compound  space group  theory  result  expt.
ScRbCl4  Cmcm, no. 63  r²SCAN+rVV10  density ρ 2.58 g/cm³; energy above the convex hull of competing phases 53 meV atom⁻¹; cohesive energy 4.16 eV per atom  -
Tl2SbF5  I4mm, no. 107  vdW-DF-cx  density ρ 6.48 g/cm³  -
CdP2  Pna21  r²SCAN+rVV10  density ρ 4.18 g/cm³; energy above the convex hull of competing phases -28 meV atom⁻¹; cohesive energy 2.98 eV per atom  density = 4.18 g/cm³ (α, single crystal, X-ray)
TeO2  P4_12_12, no. 92  r²SCAN+rVV10  density ρ 5.24 g/cm³; cohesive energy 3.84 eV per atom  density = 5.9 g/cm³ (paratellurite, single crystal, 293 K), cohesive energy = 3.57 eV per atom (heats of formation)